Calculated properties

Compound; Space group; Case; Method; Remark; Result; measured
AlBP2; P-3m1, no. 164; -; DFT-LDA; -; DOS within ~0.2 eV of EF 0.316 states/eV per atom; -
TiAu2; I4/mmm, no. 139; -; GGA-PBEsol; -; "DOS within ~0.2 eV of EF 0.607 states/eV per atom; Fermi-surface average of vF 2.048 10⁵ m/s; electron spin polarization in an energy window around EF 31.99 %; largest on-site spin moment 0.227 μ_B"; -
InWO3; Pm-3m, no. 221; +0.75% uniaxial strain parallel to [001]; GGA-PBE; doubtful; DOS within ~0.2 eV of EF 0.240 states/eV per atom; -
ZrTi4N5; I4/mmm, no. 139; -; r²SCAN; -; DOS within ~0.2 eV of EF 0.390 states/eV per atom; -
niobium; Im-3m, no. 229; -; MS2; -; "DOS within ~0.2 eV of EF 1.506 states/eV per atom; Fermi-surface average of vF 5.655 10⁵ m/s"; -
RuIrSi4; P4/mmm; -1% biaxial strain in the (110) plane; GGA-PBE; -; "DOS within ~0.2 eV of EF 0.570 states/eV per atom; total energy per atom referenced to zero strain 0.716 meV atom⁻¹; average in-plane stress (tensile positive) -0.499 GPa"; -
GaAl2; P-3m1, no. 164; (0001) biaxial strain, ε∥ = +2.4%, ε⊥ = 0; BLYP; -; "DOS within ~0.2 eV of EF 0.410 states/eV per atom; Fermi-surface average of vF 13.08 10⁵ m/s; total energy per atom referenced to zero strain 6.197 meV atom⁻¹; average in-plane stress (tensile positive) 1.831 GPa"; -
LaZn2Si2; Imm2; -; PBEsol+D3; -; DOS within ~0.2 eV of EF 0.277 states/eV per atom; -
KTiSe2; R3m, no. 160; biaxial ε∥ = -3%, (0001) plane; r²SCAN; -; "DOS within ~0.2 eV of EF 0.309 states/eV per atom; Fermi-surface average of vF 2.459 10⁵ m/s; electron spin polarization in an energy window around EF 69.30 %; largest on-site spin moment 0.828 μ_B"; -
Mn2Pd3Ag3; I4mm, no. 107; -0.75% uniaxial strain parallel to [001]; GGA-PBE; -; "DOS within ~0.2 eV of EF 0.337 states/eV per atom; electron spin polarization in an energy window around EF -8.01 %; largest on-site spin moment 4.011 μ_B; total energy per atom referenced to zero strain 0.298 meV atom⁻¹; uniaxial stress σ (positive in tension) -0.617 GPa"; -
2H-NbS2; P63/mmc; at 2 GPa; PBE+D3(BJ); -; DOS within ~0.2 eV of EF 0.853 states/eV per atom; -
1T-FeCl2; P-3m1; started as C2/m; GGA-PBEsol; -; "DOS within ~0.2 eV of EF 0.761 states/eV per atom; Fermi-surface average of vF 1.564 10⁵ m/s; electron spin polarization in an energy window around EF -100 %; largest on-site spin moment 3.423 μ_B"; FeCl2 (hexagonal, R-3m): ordered moment = 4.4 μB (for Fe, neutron diffraction)